Calculated properties

compound & space group & method & elastic modulus c$_{15}$ [GPa] \\
\hline
rhombohedral thulium rhenium oxide Tm$_{6}$ReO$_{12}$ & R$\bar{3}$ & r2SCAN meta-GGA & 20.3 \\